First-principles data

formula	symmetry	functional	result
tetragonal CsGaPo2	I4/mcm, tetragonal	hybrid DFT (HSE06)	calculated band-gap energy 1.37 eV
orthorhombic K2Nb6P3S6	Pmc21, orthorhombic	DFT (r2SCAN)	compression modulus 81 GPa